First-principles data

- AlYO3 (Pnma): LAK modulus of elasticity in shear (isotropic) 125 GPa, tensile modulus (isotropic) 312 GPa, Poisson's ratio (polycrystalline average) 0.249, elastic stiffness c11 309 GPa, elastic stiffness c12 137 GPa, elastic stiffness c13 126 GPa
- IrS2 (Pnma), on the r2SCAN structure: G0W0 from r²SCAN calculated minimum direct band gap 1.11 eV; vs lab value: optical gap 0.9 eV (orthorhombic, polycrystal, p-type)